First-principles data

1. Ag2HgSiSeS3 in Cm: DD-r2SCANH with spin-orbit coupling calculated band gap 1.5 eV
2. monoclinic CdCu<sub>4</sub>Si<sub>2</sub>S<sub>7</sub>(10-1) slab in Cc: r2SCAN meta-GGA γ<sub>surf</sub> 0.5 J/m2